A Se atom occupying an O lattice site in monoclinic hafnium oxide (P21/c) (threefold O site, neutral, Se relaxed off the site) was studied in r²SCAN, where its shortest Se–Hf distance among the neighbors of Se and of its initial site equals 2.44 angstrom, its stretching constant k(Se–Hf) for the nearest Hf among atoms neighboring Se or its starting site equals 12.3 eV/Å², its interatomic distance from Se to its 2nd nearest Hf among the neighbours of Se and of its original site equals 2.44 angstrom, its spring constant for stretching between selenium and the 2nd closest hafnium atom adjacent to it or to its initial position equals 13.2 eV/Å², its d(Se–Hf) for the 3rd closest Hf neighboring Se or its starting site equals 2.64 angstrom and its k_stretch(Se–Hf) for the 3rd closest Hf to Se among those adjacent to it or to its initial site equals 5.2 eV/Å².